Calculated properties

At the GLLB-SC level, SnGe2C3 in Cm (remark: doubtful) shows a m_e* of 0.33 m_0.